Calculated properties

Cs2Ge2O3 in R-3m, constrained to the Cs2Sn2O3 lattice; r²SCAN0; computed smallest direct gap: 2.111 eV
AgSn2Br5 in C2/c; r2SCAN; volume: 30.7 Å³/atom
IrPSe in P213; HSE06; computed band gap: 2.24 eV
marcasite-type FeSe2 in Pnnm, at 2 GPa; r2SCAN; longest distance from Fe to its first shell of neighbours: 2.366 Å; change in volume: -1.519 %
VMoSi2 in P2/m; TM; energy of formation: -0.33 eV/atom
CuRuHfSi2 in I-4m2, under biaxial strain of +2.25% in the (001) plane, other dimensions fixed; PBEsol (remark: without LO-TO splitting); top optical phonon: 502 cm-1
In2Co6CN in Fm-3m; r2SCAN; volume: 11.3 Å³/atom
HgMgS2 in P-4m2, -3% strain along the [100] axis, no transverse cell relaxation; PBEsol; energy relative to the unstrained cell: 6.121 meV/atom; uniaxial stress, positive in tension: -2.742 GPa
PtPd5Fe2 in I4/mmm; HSE06; density of states within about 0.4 eV of the Fermi level: 0.376 states/eV per atom; spin polarisation near the Fermi level: -38.75 %; shear modulus (Hill average): 72.97 GPa; Young's modulus (Hill average): 194.2 GPa; highest zone-centre vibration of the computed cell: 252.3 cm⁻¹; largest spin moment on one atom: 3.844 μB
BiSb3Se6 in Pm; PET-OMAD-S+D3(BJ) (machine-learned potential) (remark: without LO-TO splitting); top optical phonon: 201 cm-1
Ga3Al3TeSe2S3 in P31m, +2% biaxial strain in the (0001) plane; r²SCAN+D3(BJ); computed band gap: 1.60 eV
ZnRh2Ba in R-3m; PBEsol; resistivity times mean free path, ρλ (in the basal plane): 21.67 10⁻¹⁶ Ω m²; resistivity times mean free path, ρλ (along c): 183.4 10⁻¹⁶ Ω m²; Poisson's ratio (Hill average): 0.333
MgCd3Te4 in Pmm2; WC; computed band gap: 1.07 eV
NiCu in Pmma, on the lattice of PtCu; HSE12; density of states within about 0.2 eV of the Fermi level: 0.264 states/eV per atom; spin polarisation near the Fermi level: -6.35 %; largest spin moment on one atom: 1.029 μB
Cu2ZnSiS4 in Pmn21, +0.75% uniaxial strain along [001]; PET-MAD-S 1.6 (machine-learned potential); energy relative to the unstrained cell: 0.456 meV/atom; uniaxial stress, positive in tension: 1.067 GPa
gamma′-Co3Ta, (111) in-plane biaxial strain of +0.8%; HSE06; computed band gap: 0.00 eV
PtHf2S5Se in P3m1, uniaxial [1-100] strain of -1%; DD-RSH-CAM; computed smallest direct gap: 2.134 eV
ZrTa2AlC2 in P63/mmc; BEEF-vdW; energy of formation: -0.69 eV/atom
SnSi3 in Cmcm; GFN1-xTB (tight binding); volume: 24.2 Å³/atom
Mg2AgInSe4 in I-42m, at 3 GPa; HSE06; computed smallest direct gap: 2.354 eV
ZnCdRb2P2 in P-6m2; r2SCAN; density: 4.011 g/cm³; mean distance to the nearest neighbour: 2.854 Å; lattice constant a: 4.271 Å; lattice constant c: 10.77 Å; mean distance from the P site to its 3 nearest neighbours: 2.466 Å
LuLaCs2S4 in P-3m1; PET-MAD-S 1.6+D3(BJ) (machine-learned potential); energy of formation: -2.23 eV/atom
GaLiPdBa in R3m; r²SCAN+SOC; volume: 24.5 Å³/atom
InAsO4 in I41/a; mBJ; mean electron mass: 0.32 m_e